First-principles data

HSE06 hybrid DFT run on triclinic O₈TiV₃ (P1), Fe-on-vanadium substitution (Fe_V) (site 1 of 3), on 1 of 9 sublattice sites finished: substitution energy = 3.2 eV